crystal & system & method & remark & formation energy of the most stable site plus percolation barrier for migration, charge +1 [eV] \\
\hline
H interstitial in low-density amorphous InGaZnO$_{4}$ (5.53 g/cm³) & sample #1 (168 atoms), Fermi level at the CBM, relative to ½H$_{2}$ & HSE06 (relaxed in HSE06) & a learned potential made the glass; the activation energy is too high, to judge by measurements; the highest saddle's energy is only estimated & 0.42 \\